DFT results

Crystal & Space group & Case & measured & Functional & Conduction band minimum below the vacuum level [eV] \\
\hline
SnGe4SeTe4 & R3m & (11-20) surface, 8.4 Å film & - & GGA-PBEsol & 4.12 \\
monoclinic Ge$_{4}$Si & C2/m, no. 12 & (100) slab, 5.7 Å thick hydrogen-passivated film & - & HSE06@PBE & 2.98 \\
PdPtTe2S2 & - & sheet & - & GGA-PBE & 3.81 \\
β-gallium(II) selenide & - & two-dimensional structure, N = 2 layers & GaSe (phase not stated): electron affinity = 3.35 eV & LDA & 4.09 \\